Calculated properties

We ran r²SCAN on a Zn atom (bonded to 4 O; 3.71 Å from the defect) at an O vacancy holding one H (charge +1; as H on metal; the missing O was bonded to 4 Zn; nearest metals Zn at 1.9 Å, Zn at 2.0 Å, Zn at 2.1 Å, Zn at 2.7 Å and Zn at 3.4 Å) in amorphous In-Zn oxide (In:Zn = 1:3) (remark: not checked against measurements; a learned potential made the glass; without the cell's charged background, about 0.2 eV higher per unit of positive charge; with the core hole its sign may differ) and found that its initial-state Zn 1s core-level binding energy shift relative to the Zn average in the defect-free film is 0.54 eV and its initial-state Zn 1s core-level binding energy shift relative to the same atom in the defect-free structure is 0.13 eV. When a Zn atom (bonded to 4 O; 3.92 Å from the defect) at an O vacancy (charge +2; the missing O was bonded to 1 In, 1 Ga and 2 Zn; nearest metals Zn at 2.2 Å, Zn at 2.4 Å, Ga at 2.5 Å, In at 2.6 Å and Ga at 3.5 Å) in InGaZnO4 in the amorphous phase is calculated with r²SCAN (remark: not checked against measurements; a learned potential made the glass; without the cell's charged background, about 0.2 eV higher per unit of positive charge; with the core hole its sign may differ), the initial-state Zn 1s core-level binding energy shift relative to the Zn average in the defect-free film is 0.29 eV and the initial-state Zn 1s core-level binding energy shift relative to the same atom in the defect-free structure is -0.01 eV. When a Zn atom (bonded to 4 O; 2.25 Å from the defect) at two interstitial H from a split H2 (charge 0; as one H on metal and a hydroxyl; the metals nearest to either H are Zn at 1.7 Å, Zn at 1.8 Å, Zn at 2.2 Å, In at 2.6 Å and In at 2.8 Å) in amorphous In-Ga-Zn-O (In:Ga:Zn = 2:1:3) is calculated with r²SCAN (remark: not checked against measurements; a learned potential made the glass; with the core hole its sign may differ), the initial-state Zn 1s core-level binding energy shift relative to the Zn average in the defect-free film is 0.01 eV and the initial-state Zn 1s core-level binding energy shift relative to the same atom in the defect-free structure is 0.26 eV. We ran r²SCAN on a Zn atom (bonded to 4 O; 3.60 Å from the defect) at an O vacancy (charge 0; the missing O was bonded to 2 Ga and 2 Zn; nearest metals Zn at 1.5 Å, Ga at 1.5 Å, Zn at 2.3 Å, Ga at 2.3 Å and Ga at 3.5 Å) in amorphous In-Ga-Zn-O (In:Ga:Zn = 1:3:2) (remark: not checked against measurements; a learned potential made the glass; with the core hole its sign may differ) and found that its initial-state Zn 1s core-level binding energy shift relative to the Zn average in the defect-free film is 0.16 eV and its initial-state Zn 1s core-level binding energy shift relative to the same atom in the defect-free structure is -0.03 eV. We ran r²SCAN on a Zn atom (bonded to 3 O; to 4 O without the defect; 2.45 Å from the defect) at an O vacancy with one H 2.6 Å away (charge -1; as H on metal; the missing O was bonded to 2 In and 2 Zn; the metals nearest to the vacant site are Zn at 1.6 Å, In at 1.9 Å, In at 2.1 Å, Zn at 2.5 Å and Zn at 3.5 Å) in amorphous In-Ga-Zn-O (In:Ga:Zn = 2:1:1) (remark: not checked against measurements; a learned potential made the glass; metals trap two of the electrons, and in HSE06 such forms are almost never as stable as charge +1; without the cell's charged background, about 0.2 eV higher per unit of positive charge; with the core hole its sign may differ) and found that its initial-state Zn 1s core-level binding energy shift relative to the Zn average in the defect-free film is 1.14 eV and its initial-state Zn 1s core-level binding energy shift relative to the same atom in the defect-free structure is 0.95 eV. We ran r²SCAN on a Zn atom (bonded to 4 O; 3.31 Å from the defect) at an O vacancy holding one H (charge -1; as H on metal; the missing O was bonded to 1 Ga and 3 Zn; nearest metals Ga at 1.7 Å, Zn at 1.8 Å, Zn at 2.3 Å, Zn at 2.6 Å and Zn at 3.1 Å) in amorphous Ga-Zn oxide (Ga:Zn = 1:5) (remark: not checked against measurements; a learned potential made the glass; it may ionize in a larger cell; metals trap two of the electrons, and in HSE06 such forms are almost never as stable as charge +1; without the cell's charged background, about 0.2 eV higher per unit of positive charge; with the core hole its sign may differ) and found that its initial-state Zn 1s core-level binding energy shift relative to the Zn average in the defect-free film is 0.27 eV and its initial-state Zn 1s core-level binding energy shift relative to the same atom in the defect-free structure is -0.04 eV. When a Zn atom (bonded to 4 O; 2.91 Å from the defect) at interstitial H (charge -1; as a hydroxyl; nearest metals Zn at 2.6 Å, In at 2.8 Å, Ga at 2.8 Å, In at 2.8 Å and Zn at 2.9 Å) in amorphous In-Ga-Zn oxide (In:Ga:Zn = 3:1:2) is calculated with r²SCAN (remark: not checked against measurements; a learned potential made the glass; it may ionize in a larger cell; metals trap two of the electrons, and in HSE06 such forms are almost never as stable as charge +1; without the cell's charged background, about 0.2 eV higher per unit of positive charge; with the core hole its sign may differ), the initial-state Zn 1s core-level binding energy shift relative to the Zn average in the defect-free film is -0.12 eV and the initial-state Zn 1s core-level binding energy shift relative to the same atom in the defect-free structure is 0.08 eV.